Cs2GeCl6 in Fm-3m; r2SCAN+rVV10; bulk elastic modulus 16 GPa
trigonal Sr₉Sn₃N₂ in P3̄m1; r2SCAN+rVV10; bulk elastic modulus 36 GPa